Calculated properties

B1 MgO, complex of a B dopant on a Mg site and a B dopant on a Mg site, charge -1, spin 1/2, about C2v symmetry, nucleus: Mg with 6 O at 1.91 to 2.14 Å, 4.4 Å from the atom with the most spin, mean of 2 alike
functional: HSE06
e²qQ/h for ²⁵Mg: -14.5 MHz
quadrupolar asymmetry parameter ηQ: 0.02
Voronoi spin population of the atom: 0.007 electrons
Ns↑ − Ns↓ in the atom's PAW sphere: 0.002 electrons
p-projected spin magnetization within the atom's PAW sphere: 0.002 electrons
d-projected spin magnetization within the atom's PAW sphere: 0.001 electrons

gas-phase protolysis Ru(CH2CHCH2)2(cod) + HCOOH → Ru(CH2CHCH2)(HCOO)(cod) + CH3CHCH2, cod: 1,5-cyclooctadiene
functional: PBE0-D3(BJ)//ωB97X-D3(BJ)
remark: the same calculation in ωB97M-V missed its lab check on activation energies; part of the path wasn't followed, so the barrier may be higher; a far lower saddle may exist
enthalpy of activation at 298 K (singlet pathway, from separated reactants): 38.8 kJ mol⁻¹

Si0.5Ge0.5(100) with OH at each dimer's Si site and H at its Ge site, arranged on alternate sides of the dimer row, band of the bend of GeH bonded to three Si (2 modes per cell) at the reacting site before the step O-H* + HfCl4 → O-HfCl3* + HCl, 1.2 nm² cell
functional: r2SCAN+rVV10
remark: one random arrangement of the alloy
intensity-weighted centroid of the harmonic frequencies: 566 cm-1
harmonic vibrational frequency upon H-to-D isotopic substitution: 405 cm-1

Si2N2O (Cmc21), Cu migration by the interstitial mechanism, path: the lowest for long-range travel along one line, charge 0
functional: PBEsol
remark: not checked against measurements
barrier height for migration: 0.24 eV
migration volume (positive if pressure raises the barrier): 0.4 Å^3

ordered In0.25Al0.75P (P-43m, #215), Au dopant on an In site, an ordered alloy
functional: r²SCAN
remark: the spin is unsure
number of unpaired electrons in the +1 charge state: 3
number of unpaired electrons in the -1 charge state: 1
number of unpaired electrons in the -2 charge state: 0.0
local magnetic moment on the Au atom in charge state +1, within its PAW sphere: 0.45 μB
local magnetic moment on the Au atom in charge state -1, within its PAW sphere: 0.20 μB

reaction Co(EtCp)2* → Co(EtCp)* + (EtCp)* on Si-terminated CoSi2(111) precovered with 8.1 H per nm², 1.49 nm² cell
functional: RPBE//rev-vdW-DF2
remark: the layer has a lower arrangement that the search missed; the saddle is mainly another motion than the bond's breaking
ETS − EIS, with the adsorbed reactant as initial state: 1.63 eV

elementary step H2* → 2H* on Ir(211) in the presence of 2.2 acac* per nm², 1.82 nm² cell, acac: acetylacetonate
functional: r2SCAN+rVV10//rev-vdW-DF2
remark: the same calculation in rev-vdW-DF2 missed its lab check on clean surfaces' barriers; the saddle is mainly another motion than the bond's breaking
reverse activation barrier from the separately adsorbed products: 1.27 eV
saddle-point energy with respect to the gaseous reactant: 0.02 eV

P at the W(001)/TiN(001) coincidence interface, one solute atom per 0.80 nm², matched at 8:9 surface cells, rotated by 45°, TiN strained by -0.2% and -0.2%
functional: PBEsol
remark: the same calculation in r2SCAN missed its lab check; an idealized interface, with no sites tried inside the TiN
change in ideal work of separation per segregant atom, Rice-Wang thermodynamic model, segregant on the TiN fracture surface (negative if embrittling): 1.77 eV

NiSi2 (Fm-3m, #225), fluorite-type structure, in shear on (001) along [110], other stresses relaxed
functional: r²SCAN
relative volume change at 21% shear strain: 2.2 %
relative volume change at 24.5% shear strain: 2.9 %
relative volume change at 28% shear strain: 3.7 %

the reaction RuCl4* → RuCl3* + Cl* on Ru(0001) precovered with 23.6 B per nm², 1.02 nm² cell
functional: RPBE//rev-vdW-DF2
remark: the surface itself rearranges; a bond is so stretched that an adsorbate may be little more than its pieces; an adsorbed state may be short-lived; the layer has a lower arrangement that the search missed; the barrier may be far too high, as the path may not begin at the reactant's lowest pose; the layer rearranges into a higher form than its reference, and a lower one may exist; the search may have missed a lower arrangement of the layer
ETS − EIS, with the adsorbed reactant as initial state: 0.32 eV

Cl diffusion along the coincidence interface of Mo(110) with N-terminated wurtzite AlN(000-1), matched at 6:5 surface cells, rotated by 19.5°, AlN strained by 1.4% and -0.6%
functional: RPBE
remark: the same calculation in r2SCAN missed its lab check; an idealized interface
relative stability of substitutional Cl (energy above the lowest-energy Cl state there): 0.05 eV
E(Cl_Mo + V_Mo pair) − E(most stable Cl state there): 0.00 eV

α-cristobalite SiO2(101) with 4.9 single Si-OH groups per nm², reaction O-SiH2(SiH3)* + O3 → O-SiH(SiH3)(OOOH)* (oxidant's insertion; following O-H* + Si3H8 → O-SiH2(SiH3)* + SiH4; the grafted Si is bonded to one O of the surface), 1.63 nm² cell
functional: HSE06-D3(BJ)//r2SCAN+rVV10
remark: not checked against measurements
adsorption energy before reaction (negative if bound): -0.28 eV
ΔE_rxn from the separated reactants to the product: -3.68 eV
E_rxn at the most stable site found (product vs. separated reactants): -3.93 eV

perovskite (BaZrO3)_8 cell with 1 O missing and Sc occupying 2 of the Zr positions, lowest arrangement found, stress-free, space group Amm2, pseudocubic axes a ≤ b ≤ c
functional: LDA
remark: not checked against measurements
lattice parameter along the a axis: 4.129 angstrom
unit-cell dimension b: 4.129 angstrom
length of lattice vector c: 4.137 angstrom
unit-cell volume per formula unit (V/Z): 70.54 Å^3
mean metal–anion–metal bridging angle between octahedra: 169.4 deg
largest cell-angle deviation Δθ_max from 90°: 0.1 deg

amorphous In-Ga-O with In:Ga = 2:1, O atom (bonded to 3 In and 1 Ga; 2.55 Å from the defect) at interstitial H (charge +1; as a hydroxyl; nearest metals In at 2.5 Å, In at 2.5 Å, In at 2.8 Å, In at 3.0 Å and In at 3.1 Å)
functional: r²SCAN
remark: such values missed their lab check; a learned potential made the glass
¹⁷O quadrupole coupling constant (C_Q): 3.26 MHz
ηQ: 0.22

HF-induced splitting of SiF3-OSiH3 (SiO2 model cluster) at its Si–O bond under aqueous conditions, 6 further explicit waters, etchant at 1 mol/L, associative path
functional: PBE0-D3(BJ)/SMD//B3LYP-D4
remark: this method missed its lab check
Gibbs free energy of the product complex relative to the separated reactants at 25 °C: 3.0 kJ mol⁻¹

4H-SiC, complex of a missing C atom and a P dopant on a Si site, on the quasi-cubic site of C and the quasi-cubic site of Si, net spin 1 μB at charge +2 and 0 μB at charge +1, in a metastable form at charge +1
functional: HISS
ΔQ in the one-dimensional configuration coordinate diagram (+2/+1): 1.22 amu^½ Å
largest atomic displacement between the +2 and +1 charge states: 0.11 angstrom

amorphous In-Ga-O with In:Ga = 1:1, Ga atom (bonded to 4 O; 3.96 Å from the defect) at an O vacancy (charge 0; the missing O was bonded to 1 In and 2 Ga; nearest metals In at 1.5 Å, Ga at 1.8 Å, Ga at 2.5 Å, Ga at 3.0 Å and Ga at 3.6 Å)
functional: r²SCAN
remark: not checked against measurements; a learned potential made the glass; with the core hole its sign may differ
initial-state ΔBE(Ga 1s) vs. the Ga mean in the defect-free film: -0.43 eV
initial-state ΔBE(Ga 1s) vs. the same atom without the defect: 0.06 eV

amorphous In-Zn-O with In:Zn = 1:2, O atom (bonded to 4 Zn; 3.46 Å from the defect) at an O vacancy (charge 0; the missing O was bonded to 2 In and 1 Zn; nearest metals In at 1.6 Å, Zn at 1.6 Å, In at 2.1 Å, Zn at 2.9 Å and Zn at 3.2 Å)
functional: r²SCAN
remark: such values missed their lab check; a learned potential made the glass
¹⁷O quadrupole coupling constant (C_Q): 2.02 MHz
ηQ: 0.58

surface-fluorinated monoclinic HfO2(001) bearing 7.6 bridging fluorine atoms per square nanometer, surface Hf atom (bonded to 5 O and F, and to 2 F of the adsorbate; 1.4 Å below the adsorbate-free surface's top heavy atom) beside reacted F2 (split into 2 × F (on Hf)), coverage 0.95 per nm²
functional: PBEsol ΔSCF on r2SCAN+rVV10 geometries
remark: its lab check passed, but had no case like this; one of several forms of this termination; the surface is metastable, as it has a lower form; its calibration, in a metal, may not carry over; other products may be lower; less sure for a transition metal in a compound
binding energy Eb of the hafnium 4f7/2 level with respect to the vacuum level of the surface without adsorbates (calibrated to one measured line): 22.33 eV

Ta2C (P-3m1, #164), vacancy-assisted Zn migration, on Ta's site, paired with a vacancy of Ta
functional: RPBE on r2SCAN geometries
remark: not checked against measurements
Eb(solute–vacancy), with Eb > 0 for attraction: 0.85 eV

amorphous phase of In-Ga-Zn-O with 4:2:3 cation stoichiometry, O atom (bonded to 1 In and 3 Zn; 2.94 Å from the defect) at an O vacancy (charge 0; the missing O was bonded to 1 In, 1 Ga and 2 Zn; nearest metals Ga at 1.5 Å, Zn at 1.7 Å, Zn at 2.1 Å, In at 2.4 Å and Zn at 3.4 Å)
functional: r²SCAN
remark: such values missed their lab check; a learned potential made the glass
¹⁷O quadrupole coupling constant (C_Q): 2.12 MHz
ηQ: 0.33

diamond cubic Si, substitutional K, neutral, 1 unpaired electron, K relaxed off the site, 1e20 defects/cm³
functional: PBEsol (partly with r2SCAN force constants) + T-matrix and Boltzmann transport
remark: the same calculation in r2SCAN missed its lab check; leaves out scattering by the defect's spin or reorientation; from a small supercell, whose images affect the defect strongly; rough, as an atom is too loosely held to be harmonic; rough, as it relaxed to another structure than r2SCAN's; that move may be an artifact of one k-point; sensitive to a small gap between the defect's levels
average phonon-defect scattering rate at 1 THz due to force-constant changes only: 1.7 ns⁻¹
average phonon-defect scattering rate at 1.5 THz due to force-constant changes only: 36 ns⁻¹
average phonon-defect scattering rate at 2 THz due to force-constant changes only: 270 ns⁻¹
average phonon-defect scattering rate at 3 THz due to force-constant changes only: 170 ns⁻¹
average phonon-defect scattering rate at 4 THz due to force-constant changes only: 180 ns⁻¹
average phonon-defect scattering rate at 6 THz due to force-constant changes only: 170 ns⁻¹

ZnInGaO4 (R3m, #160), vacant O lattice site, ordered model, (1 Ga + 3 In)-coordinated O site, charge +2, no free-carrier scattering, 1e20 defects/cm³
functional: HSE06 (partly with r2SCAN force constants) + T-matrix and Boltzmann transport
remark: the same calculation in r2SCAN missed its lab check on dopants that give free carriers; the defect's scattering is probably a little low; the real, disordered material conducts heat much less well; a lower structure may have been missed; this charge state may not be the stable one
mean defect scattering rate of 0.5 THz phonons: 0.026 ns⁻¹
mean defect scattering rate of 1 THz phonons: 0.43 ns⁻¹
mean defect scattering rate of 1.5 THz phonons: 2.2 ns⁻¹

amorphous phase of In-Ga-Zn-O with 1:2:1 cation stoichiometry, O atom (bonded to 3 In and 1 Zn at 2.08 to 2.19 Å), defect-free, quenched sample 7
functional: r²SCAN
remark: such values missed their lab check; a learned potential made the glass
¹⁷O quadrupole coupling constant (C_Q): 4.49 MHz
ηQ: 0.27